First-principles data

one Mo atom filling a single Ti vacancy 3.8 Å beneath the Si/Ti-terminated (0001) facet of Ti<sub>5</sub>Si<sub>3</sub> was studied in rev-vdW-DF2, where its vertical offset of Mo above the highest atoms of the clean substrate equals -3.84 angstrom, its off-center displacement of Mo equals 0.01 angstrom, its shortest Mo–Ti distance equals 2.54 angstrom, its shortest Mo–Si distance equals 2.59 angstrom, its partial charge on Mo from Bader analysis equals -0.10 e and its maximum relaxation distance of any host atom equals 0.05 angstrom.